Calculated properties

a single cobalt atom on the (110) face of molybdenum was studied in RPBE (remark: the same calculation in r2SCAN+rVV10 missed its lab check on barriers; functionals disagree on its spin), where its E_d (hopping, easiest direction) equals 0.442 eV.
Within RPBE, a single molybdenum adatom on Ru(0001) whose surface layer is a quarter Zn (remark: not checked against measurements; the added element's arrangement is assumed) is found to have an E_d (hopping, easiest direction) of 1.610 eV.
a single ruthenium adatom on Cu(100) whose surface layer is a quarter Ni was studied in RPBE (remark: not checked against measurements; the added element's arrangement is assumed), where its E_d (hopping, easiest direction) equals 1.160 eV and its exchange-mechanism migration barrier of the adatom at the surface equals 0.628 eV.
Within r2SCAN+rVV10, a Fe adatom on bare TiN(100) (remark: this method missed its lab check on barriers) is found to have an E_d (hopping, easiest direction) of 0.591 eV.
a single ruthenium atom on the (211) face of tungsten was studied in RPBE (remark: the same calculation in r2SCAN+rVV10 missed its lab check on barriers), where its E_d (hopping, easiest direction) equals 0.666 eV, its activation energy for adatom hopping in the second easiest direction equals 1.631 eV and its exchange-mechanism migration barrier of the adatom at the surface equals 1.798 eV.
Within RPBE, a single Ru adatom on Co(0001) with Mn in a quarter of its top layer (remark: not checked against measurements; the program warned about an electronic state; functionals disagree on its spin; the added element's arrangement is assumed) is found to have an E_d (hopping, easiest direction) of 0.699 eV.
Within DFT (PBEsol), a single ruthenium adatom on Ta(110) whose surface layer is a quarter Si (remark: not checked against measurements; the added element's arrangement is assumed) is found to have an E_d (hopping, easiest direction) of 1.524 eV and an exchange-mechanism migration barrier of the adatom at the surface of 0.671 eV.
Within RPBE, a single ruthenium atom on the (100) face of silver (remark: the same calculation in r2SCAN+rVV10 missed its lab check on barriers) is found to have an E_d (hopping, easiest direction) of 0.751 eV and an exchange-mechanism migration barrier of the adatom at the surface of 0.330 eV.